Simulation summary

Compound & Space group & Case & Functional & Remark & Result \\
\hline
Y5AuTe4 & I4/m, no. 87 & - & PBEsol & - & volume 27.6 Å³ per atom \\
WMoIrAg & Pmm2, no. 25 & (010)-oriented surface, 11.2 Å film & r²SCAN & - & density of states within about 0.2 eV of the Fermi level 0.825 states/eV per atom \\
TiVN2 & P4/mmm, no. 123 & - & SevenNet-l3i5 (machine-learned potential) & - & bulk modulus 274 GPa \\
RhPt2Zn & I4/mmm & - & PBEsol & - & density of states within about 0.4 eV of the Fermi level 0.989 states/eV per atom; spin polarisation near the Fermi level 0.13 %; largest spin moment on one atom 0.027 μB \\
ordered HfTa0.5Nb0.5Ge & Immm, no. 71 & Sc-on-Hf substitution (Sc_{Hf}), 1 in 10 & PET-MAD-S 1.6 (machine-learned potential) & - & substitution energy -0.13 eV \\
Ti2Ag & I4/mmm & Re substituting for Ti, 1 in 18 & HSE06 & - & substitution energy 1.11 eV \\
La4Ir2Rh & C2/m, no. 12 & (110)-oriented surface, 12.2 Å film & PBEsol & - & density of states within about 0.2 eV of the Fermi level 0.694 states/eV per atom \\
Ni6Cu3Sn2Sb & P-3m1, no. 164 & (10-10)-oriented surface, 3.6 Å film & r2SCAN+rVV10 & - & work function 4.44 eV \\
La3PSe2 & C2/m & - & r²SCAN & - & shortest distance between two atoms 2.962 Å \\
CaMnRhP2 & I-4m2, no. 119 & - & PBEsol & - & elastic constant C33 141.9 GPa; elastic constant C44 85.56 GPa; Poisson's ratio (Hill average) 0.202; longitudinal speed of sound in a polycrystal 6.399 km/s; transverse speed of sound in a polycrystal 3.913 km/s; elastic Debye temperature 522.4 K \\
Ba2AuAg3Sn4 & P-4m2, no. 115 & - & r2SCAN+SOC & - & density of states within about 0.4 eV of the Fermi level 0.460 states/eV per atom \\
LaAuSi & P-6m2, no. 187 & Sr-on-La substitution (Sr_{La}), 1 in 8 & PET-OMAD-S (machine-learned potential) & - & substitution energy 0.67 eV \\
ordered CdS0.375Se0.625 & P3m1, no. 156 & As-on-Se substitution (As_{Se}) (site 2 of 5), 1 in 15 & HSE06 & doubtful: differences from other cells or methods may come from unequal k-meshes, smearings or other settings & computed widest gap near the Fermi level 1.181 eV \\
La3GaAl4O12 & Cm, no. 8 & - & PBEsol & doubtful: the cell and its end members may not have kept one structure & energy of mixing from LaAlO3 and GaAlO3 in the P21/m structure 39.17 meV/atom \\
Y3WHf3N8 & R-3m, no. 166 & - & MACE-MPA-0 (machine-learned potential) & - & energy of formation -1.55 eV per atom \\
Cu5SnAs & P4/mmm & Pb substituting for As, 1 in 4 & PBEsol & - & density of states within about 0.4 eV of the Fermi level 0.295 states/eV per atom \\